| Compound | Symmetry | Functional | Electron affinity of the monolayer [eV] | Monolayer thickness excluding van der Waals radii [Å] | Bulk layer spacing d [Å] | Minimum interlayer atom–atom distance [Å] |
|---|---|---|---|---|---|---|
| AuBr₄Na | P2₁/c, No. 14 | r2SCAN+rVV10 | 5.66 | 3.39 | 5.90 | 3.57 |
| antimony trisulfide | P2₁/c, No. 14 | r2SCAN+rVV10 | 3.55 | 2.64 | 4.91 | 3.30 |
| BiInS | C2/m, No. 12 | r2SCAN+rVV10 | 3.39 | 3.11 | 5.63 | 3.75 |
| PdPtTe₄ | P2/m, No. 10 | r2SCAN+rVV10 | 4.56 | 2.81 | 5.22 | 3.31 |
| CI₂N₂Sr₂ | C2/m, No. 12 | r2SCAN+rVV10 | 2.21 | 6.42 | 8.88 | 4.03 |
| C₃H₂KN₅O₅ | P2₁/c, No. 14 | r2SCAN+rVV10 | 3.12 | 10.68 | 10.02 | 2.15 |